Simulation summary

| crystal | space group | system | method | remark | result |
|---|---|---|---|---|---|
| amorphous SiO2 network | - | one Ar atom, at one cell's lowest site, centred 3.12 Å from the nearest atom of the undisturbed glass, closest contact Ar to O 3.15 Å, at rest | r²SCAN+rVV10 | a learned potential made the glass | net atomic charge on Ar (Bader) 0.00 e; largest single-atom displacement of the glass network 0.05 Å; host strain energy 0.00 eV |
| amorphous Si3N4 network | - | one Ar atom, at one cell's lowest site, centred 2.55 Å from the nearest atom of the undisturbed glass, closest contact Ar to N 2.68 Å, at rest | r²SCAN+rVV10 | a learned potential made the glass | net atomic charge on Ar (Bader) -0.04 e; largest single-atom displacement of the glass network 0.13 Å; host strain energy 0.17 eV |
| non-crystalline SiC hydrogenated to 42 at.% H (cell formula Si40C44H60) | - | one Ar atom, at one cell's lowest site, centred 2.3 Å from the nearest atom of the undisturbed glass, closest contact Ar to H 2.39 Å, at rest | r²SCAN+rVV10 | the glass is a bond-switching model | net atomic charge on Ar (Bader) -0.02 e; largest single-atom displacement of the glass network 0.24 Å; host strain energy 0.05 eV |
| Cu | Fm-3m | Ar trapped at a vacancy, Ar next to 12 Cu | DFT-r2SCAN | - | q_Bader(Ar) -0.15 e; Ar Bader volume 14.5 Å^3 |
| amorphous TiO2 network | - | one Ar atom, at one cell's bottleneck, in a ring of 5 Ti and 5 O atoms, centred 1.46 Å from the nearest atom of the undisturbed glass, closest contact Ar to O 2.40 Å, at the transition state | r²SCAN+rVV10 | a learned potential made the glass; bonds of the glass change; a lower path may be missing | net atomic charge on Ar (Bader) -0.05 e; largest single-atom displacement of the glass network 1.15 Å; host strain energy 1.81 eV |
| amorphous Al3O3N network | - | one Ar atom, at one cell's bottleneck, in a ring of 6 Al, 1 N and 5 O atoms, centred 1.33 Å from the nearest atom of the undisturbed glass, closest contact Ar to O 2.58 Å, at the transition state | r²SCAN+rVV10 | a learned potential made the glass; bonds of the glass change; a lower path may be missing | net atomic charge on Ar (Bader) -0.09 e; largest single-atom displacement of the glass network 1.36 Å; host strain energy 4.23 eV |
| OSG (SiCOH) with a Si-CH2-Si to Si-O-Si ratio of 1:3 (Si32C16O48H32 cell) | - | one Ar atom, at one cell's bottleneck, in a ring of 8 Si, 2 C and 6 O atoms, centred 1.72 Å from the nearest atom of the undisturbed glass, closest contact Ar to H 2.66 Å, at the transition state | r²SCAN+rVV10 | the glass is a bond-switching model | net atomic charge on Ar (Bader) 0.00 e; largest single-atom displacement of the glass network 1.18 Å; host strain energy 0.46 eV |
| amorphous SiOₓ with x = 1.75 (modelled as Si40O70) | - | one Ar atom, at one cell's bottleneck, in a ring of 7 Si and 6 O atoms, centred 2.17 Å from the nearest atom of the undisturbed glass, closest contact Ar to O 2.62 Å, at the transition state | r²SCAN+rVV10 | the glass is a bond-switching model | net atomic charge on Ar (Bader) -0.01 e; largest single-atom displacement of the glass network 0.54 Å; host strain energy 0.60 eV |
| low-k organosilicate glass (SiCOH) with a 1:1 CH3:Si ratio (Si22C22O33H66 supercell) | - | one Ar atom, at one cell's lowest site, centred 2.39 Å from the nearest atom of the undisturbed glass, closest contact Ar to H 2.73 Å, at rest | r²SCAN+rVV10 | the glass is a bond-switching model | net atomic charge on Ar (Bader) -0.01 e; largest single-atom displacement of the glass network 0.52 Å; host strain energy 0.03 eV |
| organosilicate glass (SiCOH) with two methyl groups to three Si (modelled as Si27C18O45H54) | - | one Ar atom, at one cell's lowest site, centred 2.71 Å from the nearest atom of the undisturbed glass, closest contact Ar to H 2.83 Å, at rest | r²SCAN+rVV10 | the glass is a bond-switching model | net atomic charge on Ar (Bader) -0.01 e; largest single-atom displacement of the glass network 0.35 Å; host strain energy 0.02 eV |